When Nb2Pt3 in I4/mmm, #139 is calculated with r²SCAN, the ΔHf is -0.3 eV atom⁻¹.
We ran r²SCAN on Zr36Au17C18P in P-6m2, #187 and found that its ΔHf is -0.8 eV atom⁻¹.
When Pb3ZrO8 in P2/c, #13 is calculated with HSE06, the ΔHf is -1.4 eV atom⁻¹.
When PdInSn in Cmce is calculated with r²SCAN, the ΔHf is -0.4 eV atom⁻¹.
We ran r²SCAN on Na3Sr2TaO6 in Fddd, #70 and found that its ΔHf is -2.7 eV atom⁻¹.
We ran r²SCAN on Na2ZnSiO4 in Pc, #7 and found that its ΔHf is -2.4 eV atom⁻¹.
We ran r²SCAN on CuMg4O5 in I4/mmm, #139 and found that its ΔHf is -2.5 eV atom⁻¹.
We ran r²SCAN on Zn2Be3Si5N10 in I-4, #82 and found that its ΔHf is -1.2 eV atom⁻¹.
We ran r2SCAN+U on Sr8Mn7TaSe8O48 in C2, #5 and found that its ΔHf is -1.9 eV atom⁻¹.
When RbHfTa16Bi2 in P4mm is calculated with r²SCAN, the ΔHf is 0.0 eV atom⁻¹.
When ScMoB4 in Pbam, #55 is calculated with r²SCAN, the ΔHf is -0.7 eV atom⁻¹.
We ran r²SCAN on K11Pt4(HSO3)4(SO3)4Br2Cl7 in P1, #1 and found that its ΔHf is -1.5 eV atom⁻¹.
We ran PBEsol on Li3Cu in Fm-3m, #225 and found that its ΔHf is 0.1 eV atom⁻¹.
When Sr3PtTi2O9 in P-3c1 is calculated with r²SCAN, the ΔHf is -2.9 eV atom⁻¹.
When Cu8OsSi3Se12 in P1, #1 is calculated with r2SCANh, the ΔHf is -0.3 eV atom⁻¹.
As measured, SiC (β, cubic, F-43m) has a formation enthalpy of -65.3 kJ/mol, or -0.338 eV/atom (298 K). We ran r2SCANh on 2H-SiC and found that its ΔHf is -0.3 eV atom⁻¹.
When TaRh6Zn5 in Cmmm, #65 is calculated with r²SCAN, the ΔHf is -0.6 eV atom⁻¹.
We ran r²SCAN on Pb2RuO6 in P42/mnm, #136 and found that its ΔHf is -1.0 eV atom⁻¹.
When Sr16Sn7PoO32 in P2/m, #10 is calculated with r2SCANh, the ΔHf is -2.6 eV atom⁻¹.
We ran r²SCAN on Sc3Zr4Pd4 in I4/mmm, #139 and found that its ΔHf is -0.6 eV atom⁻¹.
When KTi6O12 in C2/m, #12 is calculated with r²SCAN, the ΔHf is -3.2 eV atom⁻¹.
We ran r²SCAN on Pb3NdAlTi3O12 in R3c and found that its ΔHf is -2.8 eV atom⁻¹.
When Sr16UW7O40 in P1, #1 is calculated with r2SCANh, the ΔHf is -3.0 eV atom⁻¹.
We ran HSE06 on Cu2TiO3 in P63/mmc, #194 (NM calculation) and found that its ΔHf is -1.8 eV atom⁻¹.
We ran r²SCAN on SbBO4 in I41/amd, #141 and found that its ΔHf is -1.8 eV atom⁻¹.
We ran r2SCAN+U on PrBi8Fe7(BO3)16 in R-3, #148 and found that its ΔHf is -2.2 eV atom⁻¹.
When Pb3Bi2S6 in R-3m is calculated with r2SCAN+rVV10, the ΔHf is -0.6 eV atom⁻¹.
We ran HSE06 on SiB2O5 in C2, #5 and found that its ΔHf is -2.6 eV atom⁻¹.
When Ba2NiTiO6 in P-3m1, #164 is calculated with r2SCAN+U, the ΔHf is -2.6 eV atom⁻¹.
When CeHf7O16 in P-1, #2 is calculated with r²SCAN, the ΔHf is -3.8 eV atom⁻¹.
We ran r²SCAN on Ir3O7 in P-1 and found that its ΔHf is -0.8 eV atom⁻¹.
We ran PBEsol on Ba3In2Sn2Br2 in P63/mmc, #194 and found that its ΔHf is -1.1 eV atom⁻¹.